First-principles data

| crystal | case | theory | remark | reaction energy (each species adsorbed separately) [eV] |
|---|---|---|---|---|
| reaction MoO(PhEt)* → Mo(PhEt)* + O* on Mo(321) | PhEt: ethylbenzene | r²SCAN+rVV10//rev-vdW-DF2 | this method puts whole depositions too far uphill | 0.07 |
| breakdown of Ru(CO)4* into Ru(CO)3* and CO* on an Ru(0001) surface carrying a preadsorbed O layer of 7.9 atoms per nm² | in-plane cell area 1.02 nm² | r²SCAN+rVV10//rev-vdW-DF2 | this method puts whole depositions too far uphill | -0.12 |